Simulation summary

## FeAu₂Rh intermetallic (#119), under 4 GPa
r2SCAN+rVV10 results
density of states within about 0.2 eV of the Fermi energy: 0.435 states/eV per atom
Fermi-surface average of v_F: 5.549 10⁵ m/s
spin polarization around the Fermi energy: -37.72 %
maximum local spin moment: 3.429 Bohr magnetons

## magnesium arsenide (MgAs₂) (#11)
LDA results
density of states within about 0.2 eV of the Fermi energy: 0.314 states/eV per atom

## Pb3Se2Te (P21/m)
r2SCAN results
volume: 31.2 Å³/atom

## Ti₃Ta₂NbFe₃Ru₃ (#35)
r2SCAN results
volume: 14.5 Å³/atom

## Ga₂AlP₂As (#119)
LDA results
frequency of the lowest Γ-point optical mode (negative values denote imaginary frequencies): 81.52 cm-1

## Na₂AuPO₄ (#121), fixed Na₂AgPO₄ cell
r2SCAN results
average distance from each atom to its closest neighbor: 1.828 angstrom
average nearest-neighbor distance at the 4-coordinate Au site: 2.384 angstrom

## In₄PBiSb₂ (#160)
PET-OMAD-S (machine-learned potential) results
volume: 32.9 Å³/atom

## In₄P₃Te (#221)
PET-OMAD-S (machine-learned potential) results
volume: 22.6 Å³/atom

## Ta₂Au₃ intermetallic (#129)
vdW-DF2 results
enthalpy of formation: 0.11 eV atom⁻¹

## titanium vanadium carbide (TiVC₂) (#187)
LDA results
enthalpy of formation: -0.48 eV atom⁻¹

## tin selenide (Sn₂Se₃) (#166), fixed Sn₂Te₃ cell
r2SCAN+rVV10 results
average distance from each atom to its closest neighbor: 2.827 angstrom
average distance from the Se site to its first coordination shell: 2.883 angstrom

## TiMo3Se2Te6 (P3m1), +2% uniaxial strain along [1-100], other dimensions held
optB88-vdW results
density of states within about 0.4 eV of the Fermi energy: 0.306 states/eV per atom

## Co₃NiCu₈ intermetallic (#164)
PET-OMat-S (machine-learned potential) results
frequency of the lowest Γ-point optical mode (negative values denote imaginary frequencies): 103.2 cm-1

## gold germanide (AuGe) (#194)
PBEsol results
remark: doubtful
lattice parameter c: 5.541 angstrom

## BaVSbO6 (P312)
r2SCAN results
one-third of the trace of the high-frequency dielectric tensor: 4.310
zero-frequency electronic refractive index (directional average): 2.076

## GaAl₂NP₂ (#156), under biaxial strain of +1% in the (0001) plane
PBEsol results
remark: without LO-TO splitting
highest-frequency Γ mode without LO–TO splitting: 571 cm-1

## GaAl₂BP₄ (#160), +2.4% biaxial (0001) strain at constant perpendicular cell length
PET-OMat-S (machine-learned potential) results
E_strain: 13.41 meV/atom
average in-plane normal stress (+ tensile, − compressive): 4.564 GPa

## RuCoNiAl3 (P3m1)
r2SCAN results
phonon-limited basal-plane resistivity at 300 K: 8.794 μΩ-cm
ρ_c (phonon-limited, 300 K): 7.994 μΩ-cm
λ_ep: 0.164
electron MFP at 300 K: 27.67 nm

## Ca₂AsH (#164)
LAK results
volume: 26.2 Å³/atom

## NiPt3 (Pm-3m), on the lattice of TaPt3
r2SCAN+SOC results
density of states within about 0.2 eV of the Fermi energy: 1.411 states/eV per atom
maximum local spin moment: 1.072 Bohr magnetons
maximum magnitude of the site-projected orbital moment: 0.093 Bohr magnetons

## TaAu intermetallic (#63), fixed TaPt cell
HSE06 results
calculated energy band gap: 0.00 eV

## CdAl₄Sb₄S (#160)
HSE06 results
calculated E_g^dir: 1.352 eV

## ordered SrZr₀.₅Ti₀.₅O₃ (#12)
HSE06+BSE results
exciton binding energy (lowest direct state): 0.654 eV
refractive index at λ = 589 nm from the Bethe–Salpeter equation: 2.289

## BaMg₂SeS₂ (#71)
GLLB-SC results
hole effective mass (harmonic mean over directions): 0.542 m₀

## PbCd3TeSSe2 (Cm)
r2SCAN results
average nearest-neighbor distance around Cd (CN = 4): 2.691 angstrom

## KTlAgTaSe₄ (#23)
PET-OMAD-S+D3(BJ) (machine-learned potential) results
volume: 24.3 Å³/atom

## Ga2AsN (Cm)
HSE06 results
enthalpy of formation: -0.30 eV atom⁻¹

## BFCl₂ (#63), under 1.5 GPa
PET-OMat-S+D3(BJ) (machine-learned potential) results
volume: 19.6 Å³/atom

## ordered Mg₀.₅Cd₀.₂₅Zn₀.₂₅O (#115)
optPBE-vdW results
remark: doubtful
hole effective mass (harmonic mean over directions): 0.749 m₀

## K5AgO2Te (P4/mmm)
r2SCAN results
volume: 29.9 Å³/atom

## ordered Ba₀.₅Sr₀.₅ZnSi (#164)
PBEsol results
remark: without LO-TO splitting
highest-frequency Γ mode without LO–TO splitting: 280 cm-1

## CuSiO3 (Pmma), -1% biaxial strain in the (001) plane
HSE06+D3(BJ) results
remark: not the ground state
frequency of the lowest Γ-point optical mode (negative values denote imaginary frequencies): 49.97 cm-1